Computed values

compound & space group & case & method & q$_{Bader}$(V) [e] & local magnetic moment on V [Bohr magnetons] & defect relaxation volume [Å3] & closest V-Si contact [Å] & closest V-Ta contact [Å] \\
\hline
TaSi2 & P6222 & V on Si's site & DFT (r2SCAN) & 0.72 & 0 & 3.2 & 2.58 & 2.63 \\